Computed values

| formula | case | functional | remark | result |
|---|---|---|---|---|
| NH2 on GaAs(100)-(2×2) whose outermost layer consists of As-S pairs | coverage 0.78 per nm², intact | ωB97M-V//r2SCAN+rVV10 | not checked against measurements; a bond of the surface opens | adsorption energy E_ads (negative = exothermic) -1.86 eV |
| ClF3 adsorbed on bare hexagonal La2O3(0001) | coverage 0.83 per nm², intact | r2SCAN+rVV10 | not checked against measurements; at best metastable, as a reacted form is lower in r2SCAN+rVV10 | adsorption energy E_ads (negative = exothermic) -1.98 eV |
| Et3Al on bare Al(111) | coverage 0.91 per nm², intact | rev-vdW-DF2 | the same calculation in r2SCAN+rVV10 missed its lab check; counts from the monomer, though the vapour can be largely dimers | adsorption energy E_ads (negative = exothermic) -0.88 eV |
| SiHBr3 adsorbed on Si-terminated ZrSi2(021) (axes c < a < b) | - | r2SCAN+rVV10//rev-vdW-DF2 | the same calculation in rev-vdW-DF2 missed its lab check | E_ads (negative if bound) -0.49 eV; formation energy E_f with respect to gaseous HBr, SiH4 and H2 -2.89 eV |
| Al(N(CH3)2)2(N,N'-dimethylacetamidinate) adsorbed on RuAl(110) with mixed Al–Ru termination | Me-amd: N,N'-dimethylacetamidinate | rev-vdW-DF2 | this method missed its lab check | E_ads (negative if bound) -2.69 eV; E_form using solid Al and CH4, NH3 and H2 gases as references 4.02 eV |
| HNMe2 adsorbed on α-cristobalite SiO2(101) with 4.9 OCH3 per nm² | coverage 0.61 per nm², intact | ωB97M-V//r2SCAN+rVV10 | not checked against measurements; distant slab atoms move, so it may depend on the cell's size | adsorption energy E_ads (negative = exothermic) -0.43 eV |
| Cl/NbSi2(10-12) (adatom, Si-terminated surface, preadsorbed Nb at 16.9 nm⁻²) | 1.53 nm² cell | optB88-vdW//rev-vdW-DF2 | the same calculation in rev-vdW-DF2 missed its lab check on clean surfaces; the surface itself rearranges; the layer rearranges into a lower form than its reference; an adsorbed state may be short-lived; the layer is metastable | E_ads (negative if bound) -4.97 eV; E_ads − E_ads(clean surface), positive if weaker -1.30 eV |
| HNMe2 adsorbed on GaN(10-10), with one NH2 on each top Ga and one H on each top N | coverage 1.01 per nm², intact | ωB97M-V//r2SCAN+rVV10 | not checked against measurements | adsorption energy E_ads (negative = exothermic) -0.56 eV |
| CH3CH(CH3)OH adsorbed on Ru(0001) precovered with 1.9 (Cp) per nm² | 1.59 nm² cell | optB88-vdW//rev-vdW-DF2 | the same calculation in rev-vdW-DF2 missed its lab check on clean surfaces | E_ads (negative if bound) -0.80 eV |
| HCHO adsorbed on Ir(111) precovered with 7.8 Cl per nm² | 1.03 nm² cell | RPBE//rev-vdW-DF2 | the same calculation in rev-vdW-DF2 missed its lab check on clean surfaces; the layer rearranges into a higher form than its reference, and a lower one may exist; an adsorbed state may be short-lived; the search may have missed a lower arrangement of the layer | E_ads (negative if bound) 0.61 eV; E_ads − E_ads(clean surface), positive if weaker 0.87 eV |
| Cl/Mo3Si(110) (adatom, Si-terminated surface, preadsorbed C at 8.9 nm⁻²) | 1.35 nm² cell | rev-vdW-DF2 | this method missed its lab check on clean surfaces; the surface itself rearranges; may include a further rebuilding of the surface | E_ads (negative if bound) -3.68 eV; E_ads − E_ads(clean surface), positive if weaker -0.34 eV |
| SiH2I2 adsorbate on RuSi(110) in the CsCl structure, terminated by both Ru and Si, carrying 12.3 preadsorbed O per nm² | 0.97 nm² cell | rev-vdW-DF2 | this method missed its lab check on clean surfaces; the surface itself rearranges; the layer rearranges into a lower form than its reference; it may split as it lands; the search may have missed a lower arrangement of the layer; may include a further rebuilding of the surface | E_ads (negative if bound) -0.60 eV |